Computed values

formula, system, method, remark, result
one extra H2O molecule (intact or dissociated into two OH groups) in low-density a-InGaZnO4 (5.24 g/cm³), "Fermi level at the conduction band minimum, against water vapour", HSE06 (relaxed in HSE06), "a learned potential made the glass; not checked against measurements, and a related check on crystals missed; without dispersion", "standard deviation over sites beside voids of the formation energy (charge 0, as two hydroxyls) 0.22 eV; standard deviation over sites beside voids of the formation energy (charge 0, as a whole molecule) 0.24 eV"
interstitial O2 molecule in amorphous In-Ga-Zn oxide (In:Ga:Zn = 1:2:1), "relative to O2 in the gas phase, for E_F at the conduction band minimum", hybrid DFT (HSE06), "a learned potential made the glass; not checked against measurements, and a related check on crystals missed; without dispersion", site-to-site spread (1σ) in formation energy next to voids for charge state 0 0.37 eV; site-to-site spread (1σ) in formation energy next to voids for charge state -1 0.39 eV; site-to-site spread (1σ) in formation energy next to voids for charge state -2 0.42 eV